First-principles data

We ran hybrid DFT (HSE06) on Hg2Cd3SSe4 [No. 160] and found that its ρ_calc is 6.330 g cm⁻³, its average distance from each atom to its closest neighbor is 2.631 Å, its a is 4.319 Å, its lattice constant c is 52.93 Å and its mean distance d_avg of the 4 nearest atoms from the Cd site is 2.646 Å.